| Compound | Space group | Case | Theory | Remark | Result |
|---|---|---|---|---|---|
| ordered Mg0.25Zn0.75Se | P-43m, no. 215 | substitutional niobium on the zinc site (Nb_Zn), ordered phase of the alloy, optimal growth conditions for incorporation, chemical potentials of -0.35 eV (Nb) and -0.17 eV (Zn) relative to their elemental references | r2SCAN with HSE06 band edges | not checked against measurements | formation energy at the VBM for charge state +2 -0.43 eV; formation energy at the VBM for charge state +1 0.29 eV; formation energy at the VBM for charge state 0 2.65 eV; formation energy at the VBM for charge state -1 5.73 eV; formation energy at the VBM for charge state -2 8.75 eV; defect formation energy at mid-gap 1.61 eV |
| ordered Ga0.5Al0.5Sb | P-4m2, no. 115 | substitutional rhodium on the aluminum site (Rh_Al), ordered phase of the alloy, optimal growth conditions for incorporation, chemical potentials of -1.83 eV (Rh) and -0.48 eV (Al) relative to their elemental references | r2SCAN+rVV10 with HSE06 band edges | not checked against measurements | formation energy at the VBM for charge state -1 3.75 eV; formation energy at the VBM for charge state -2 4.83 eV |
| ordered In0.125Al0.875N | Cm, no. 8 | substitutional strontium on the aluminum site (Sr_Al), ordered alloy, Wyckoff position 2a, neighbors: 4 N, mean distance 1.91 Å, element-referenced chemical potentials Sr: -2.06 eV, Al: -3.06 eV | r2SCAN with HSE06 band edges + a polaron self-interaction correction | not converged with the cell's size; not checked against measurements | formation energy at the VBM for charge state 0 4.12 eV |
| 2H-WSe2 | - | substitutional titanium on the tungsten site (Ti_W), each chemical potential set to the energy per atom of the pure element | HSE06 | a hybrid suits this metal reservoir poorly; not checked against measurements | formation energy at the VBM for charge state -2 0.24 eV |